Computed values

4H-silicon carbide [P6_3mc], point defect V_Si, 4H polytype, charge -2, spin 1, on the quasi-cubic site of Si, about Cs symmetry, nucleus: Si with 4 C at 1.82 to 1.90 Å, 3.69 Å from the atom with the most spin, mean of 2 alike by r2SCAN on HSE06 geometries (remark: not fully relaxed; the isotropic part lacks core polarization) -> isotropic part of the ²⁹Si hyperfine tensor 12.5 MHz, anisotropic ²⁹Si hyperfine constant b (A∥ = a + 2b) 0.17 MHz
diamond cubic silicon, point defect Pd_Si, charge -1, spin 1/2, about C1 symmetry, nucleus: Si with 4 Si at 2.35 to 2.36 Å, 6.0 Å from the atom with the most spin by DD-PBE0 on HSE06 geometries (remark: not the lowest state that a search found; the ground state is unsure; the isotropic part lacks core polarization) -> isotropic part of the ²⁹Si hyperfine tensor -31.1 MHz, anisotropic ²⁹Si hyperfine constant b (A∥ = a + 2b) -3.92 MHz
beta-silicon nitride [P6_3/m], O_N–P_Si complex, charge -1, spin 1/2, on the N site with 3 Si at a mean 1.73 Å, about C1 symmetry, nucleus: Si with 4 N at 1.73 to 1.76 Å, 2.99 Å from the atom with the most spin by DD-PBE0 on HSE06 geometries (remark: this charge is never the stable one; the isotropic part lacks core polarization) -> isotropic part of the ²⁹Si hyperfine tensor -35.2 MHz, anisotropic ²⁹Si hyperfine constant b (A∥ = a + 2b) -1.66 MHz
alpha-quartz SiO2 [P3221], As on Si's site, charge 0, spin 1/2, about C2 symmetry, nucleus: Si with 4 O at 1.61 to 1.62 Å, 3.09 Å from the atom with the most spin, mean of 2 alike by r2SCAN on HSE06 geometries (remark: this charge is never the stable one; the isotropic part lacks core polarization) -> isotropic part of the ²⁹Si hyperfine tensor 4.95 MHz, anisotropic ²⁹Si hyperfine constant b (A∥ = a + 2b) -1.49 MHz
Si2N2O [Cmc21], B on Si's site next to a vacancy of O, charge 0, spin 1/2, about C1 symmetry, nucleus: Si with 3 N at 1.73 to 1.74 Å, with the most spin by DD-PBE0 on HSE06 geometries (remark: the isotropic part lacks core polarization) -> isotropic part of the ²⁹Si hyperfine tensor -875 MHz, anisotropic ²⁹Si hyperfine constant b (A∥ = a + 2b) -58.9 MHz